cubic ZnS (F-43m) with In on 3.12% of the Zn sites (8.0×10²⁰ cm⁻³), periodic array of neutral dopants, at the undoped r2SCAN lattice, no spin-orbit coupling | TASK on r2SCAN geometries (remark: not checked against measurements) | calculated mean energy of the majority-spin In s level in the gap (above the valence band edge) 2.81 eV | calculated bottom of the majority-spin In s level in the gap (above the valence band edge) 2.70 eV | calculated top of the majority-spin In s level in the gap (above the valence band edge) 2.85 eV | filling of the majority-spin In s level in the gap 100 % | share on In of the majority-spin In s level in the gap 37 %